{"formula": "sapphire (aluminium oxide)", "case": "complex formed by Ca replacing Al and Zr replacing Al, charge +2, spin 1, about C1 symmetry, nucleus: Al with 6 O at 1.80 to 2.19 Å, 2.19 Å from the atom with the most spin", "xc": "HSE06", "remark": "the isotropic part lacks core polarization", "²⁷Al isotropic hyperfine coupling constant [MHz]": -11.4, "²⁷Al anisotropic hyperfine constant b (A∥ = a + 2b) [MHz]": 0.29}
{"formula": "wurtzite AlN", "sg": "P63mc", "case": "Zn on Al's site next to Zr on Al's site, charge -1, spin 1/2, about Cs symmetry, nucleus: Al with 4 N at 1.84 to 1.90 Å, 3.26 Å from the atom with the most spin, mean of 2 alike", "xc": "PBEsol on HSE06 geometries", "remark": "the isotropic part lacks core polarization", "²⁷Al isotropic hyperfine coupling constant [MHz]": 15.3, "²⁷Al anisotropic hyperfine constant b (A∥ = a + 2b) [MHz]": 1.22}